Q: What does DFT-PBEsol give for ZrV5CN5 (P3m1) (+2% biaxial strain in the (0001) plane)?
A: The volume per atom is 9.2 Å3/atom.

Q: What does SevenNet-l3i5 (machine-learned potential) give for CFLaY (#160)?
A: The volume per atom is 18.4 Å3/atom.